DFT results

[vdW-DF3-opt1] PtAgBi6 (R-3), Cd substituting for Ag, 1 in 4 (remark: doubtful): average DOS within approximately ±0.4 eV of the Fermi level = 0.503 states/eV per atom
[vdW-DF] YSc2N3 (P-3m1, trigonal), Hf(Sc), on 1 of 8 sublattice sites: average DOS within approximately ±0.4 eV of the Fermi level = 0.093 states/eV per atom
[r²SCAN] Y3InO (P63/mmc): average DOS within approximately ±0.4 eV of the Fermi level = 0.811 states/eV per atom
[HSEsol] BaCu2Al3 (Cmcm, orthorhombic): average DOS within approximately ±0.4 eV of the Fermi level = 0.222 states/eV per atom
[r²SCAN] RhSn2 (I4/mcm), Ir substituting for Rh, 1 in 8: average DOS within approximately ±0.4 eV of the Fermi level = 0.347 states/eV per atom
[TM] B2 nickel monoaluminide, Pd(Al), on 1 of 16 sublattice sites: average DOS within approximately ±0.4 eV of the Fermi level = 0.469 states/eV per atom
[r²SCAN] Nb8CN4 (P4/mmm, tetragonal), Si(C), on 1 of 4 sublattice sites: average DOS within approximately ±0.4 eV of the Fermi level = 0.613 states/eV per atom
[GGA-PBEsol] Ta3W2Fe (P4/mmm), Cu substituting for Fe, 1 in 4: average DOS within approximately ±0.4 eV of the Fermi level = 0.717 states/eV per atom, spin polarization near EF = 8.26 %, net spin magnetization integrated over the cell = 1.261 Bohr magnetons, maximum local spin moment = 0.822 Bohr magnetons
[r2SCAN-L] Co3Al3Si4 (Im-3m, cubic), Sn(Al), on 1 of 12 sublattice sites: average DOS within approximately ±0.4 eV of the Fermi level = 0.297 states/eV per atom
[HSE] CrPd5P (P4/mmm, tetragonal): average DOS within approximately ±0.4 eV of the Fermi level = 0.314 states/eV per atom, spin polarization near EF = 44.58 %, maximum local spin moment = 3.785 Bohr magnetons
[HSE] TiNb7Al4C4 (P3m1, trigonal), Mo(Nb) (site 3 of 7), 3.57% Mo doping (remark: doubtful: differences from other cells or methods may come from unequal k-meshes, smearings or other settings): average DOS within approximately ±0.4 eV of the Fermi level = 0.291 states/eV per atom
[GGA-PBEsol] Pt2Ni3CuAl6 (Amm2, orthorhombic), Mn(Pt) (next to 8 Al, 1 Cu, 1 Ni and 4 Pt), on 1 of 4 sublattice sites: average DOS within approximately ±0.4 eV of the Fermi level = 0.348 states/eV per atom
[OFR2] inverse Heusler Fe2CoGe, Zr(Co), on 1 of 8 sublattice sites: average DOS within approximately ±0.4 eV of the Fermi level = 0.562 states/eV per atom, spin polarization near EF = -10.67 %, maximum local spin moment = 2.734 Bohr magnetons
[r2SCAN+D4] Ga3AlN3P (P3m1, trigonal), neutral Va(Ga) (site 4 of 6), supercell of 48 atoms: average DOS within approximately ±0.4 eV of the Fermi level = 0.165 states/eV per atom
[rVV10] Ti3InS6 (P-3m1), P substituting for S (site 1 of 3), 1 in 18: average DOS within approximately ±0.4 eV of the Fermi level = 0.374 states/eV per atom
[r2SCAN+SOC] Ca8Pt5Au (I-4, tetragonal), Sr(Ca) (3-fold site), on 1 of 16 sublattice sites: average DOS within approximately ±0.4 eV of the Fermi level = 0.412 states/eV per atom